First-principles data

Crystal; Space group; Case; Functional; Result
Au4CuGa2; Pbam; (010) face, thickness t = 12.0 Å; r2SCAN; "mean distance to the nearest neighbour 2.547 Å; distance between the film's outermost nuclei 10.96 Å; shortest distance between two atoms 2.465 Å"
Cd3Zn3Te2S2Se2; Cm; -; r2SCAN; calculated band gap 0.79 eV